Computed values

r2SCAN predicts that La3CS2 in Fddd has a magnetic moment of 0.00 μB/atom.

r2SCAN gives 413 MAX phase AlTi4N3 a magnetic moment of 0.00 μB/atom.

r2SCAN+rVV10 predicts that MgGa2SnN4 in #31 has a magnetic moment of 0.00 μB/atom.

r2SCAN gives Fe3Co7 in C2/m a magnetic moment of 2.20 μB/atom.

r2SCAN gives La3ThAs4 in #65 a magnetic moment of 0.00 μB/atom.

r2SCAN+rVV10 predicts that Y3Zr2N4 in P-3m1 has a magnetic moment of 0.00 μB/atom.

r2SCAN predicts that Ca6In2O in #225 (remark: the magnetic order is undecided) has a magnetic moment of 0.20 μB/atom.

r2SCAN gives Ti2GaGe3 in #38 a magnetic moment of 0.00 μB/atom.

r2SCAN+rVV10 predicts that Ca3AsI3 in I4132 has a magnetic moment of 0.00 μB/atom.

r2SCAN gives Pa3Al in #139 a magnetic moment of 0.00 μB/atom.

r2SCAN+rVV10 predicts that In2AlP3 in #119 has a magnetic moment of 0.00 μB/atom.

r2SCAN predicts that chalcopyrite magnesium germanium diphosphide has a magnetic moment of 0.00 μB/atom.

r2SCAN predicts that Cr4Al in #87 has a magnetic moment of 0.00 μB/atom.

r2SCAN gives YMgSn2 in I-42m a magnetic moment of 0.00 μB/atom.

r2SCAN gives Sc2O in I41/amd a magnetic moment of 0.00 μB/atom.

r2SCAN predicts that orthorhombic ZnSnN2 in Pna21 has a magnetic moment of 0.00 μB/atom.

r2SCAN gives YSc3O6 in #11 a magnetic moment of 0.00 μB/atom.

PBEsol gives CrGe2 in #139 a magnetic moment of 0.00 μB/atom.

r2SCAN predicts that SrCd2Ga2 in #139 has a magnetic moment of 0.00 μB/atom.

r2SCAN+U predicts that NiGeTeO6 in #163 has a magnetic moment of 0.00 μB/atom.

r2SCAN predicts that Co6AlGe in P4/mmm has a magnetic moment of 1.15 μB/atom.

r2SCAN gives orthorhombic barium metatitanate a magnetic moment of 0.00 μB/atom.

r2SCAN gives Mn3CoSi4 in R3 a magnetic moment of 0.78 μB/atom.

r2SCAN predicts that ScAlSi in #63 has a magnetic moment of 0.00 μB/atom.

r2SCAN+rVV10 predicts that PdSe2O5 in #15 has a magnetic moment of 0.00 μB/atom.

r2SCAN predicts that Mn2FeAl3 in #123 has a magnetic moment of 0.50 μB/atom.

r2SCAN gives Cu27Ag13 in #1 a magnetic moment of 0.00 μB/atom.

r2SCAN predicts that Mn4FeGa in C2/m has a magnetic moment of 0.00 μB/atom.

r2SCAN predicts that Nb5Sn in #65 has a magnetic moment of 0.00 μB/atom.

r2SCAN predicts that Sr2MgTeO6 in #12 has a magnetic moment of 0.00 μB/atom.

r2SCAN gives Mn2Fe3Ga3 in #8 a magnetic moment of 0.00 μB/atom.

r2SCAN predicts that Mn3Fe3Ga2 in #115 has a magnetic moment of 0.92 μB/atom.